Computed values

With HSE06, we obtain for Al on Zr's site next to La on Hf's site in HfZrO4 [Pc] (an ordered alloy) (remark: the host may rearrange around Al_Zr–La_Hf(+2); the host may rearrange around Al_Zr–La_Hf(+1)) a (2+/+) charge transition level above the VBM of 0.44 eV and a (2+/+) charge transition level below the CBM of 5.15 eV.
With DD-RSH-CAM, we obtain for a Mg-site vacancy in tetragonal Ga2 Mg1 N4 Si1 [I-42m] (remark: further charges may be stable) a (4+/+) charge transition level above the VBM of 0.32 eV, a (4+/+) charge transition level below the CBM of 4.51 eV, a (+/0) charge transition level above the VBM of 1.36 eV, a (+/0) charge transition level below the CBM of 3.47 eV, a (0/−) charge transition level above the VBM of 2.10 eV and a (0/−) charge transition level below the CBM of 2.72 eV.
With PBE0, we obtain for S on O's site next to a vacancy of O in beta-Ga2O3 [C2/m] (remark: S_O–v_O(+6) may not be converged; the host may rearrange around S_O–v_O(+6)) a (6+/4+) charge transition level above the VBM of 0.80 eV.
Calculations on a pair made of substitutional B on the Ga site and substitutional As on the N site in hexagonal gallium mononitride with HSE06 yield a (2+/+) charge transition level above the VBM of 0.48 eV, a (2+/+) charge transition level below the CBM of 2.71 eV, a (+/0) charge transition level above the VBM of 0.63 eV and a (+/0) charge transition level below the CBM of 2.57 eV.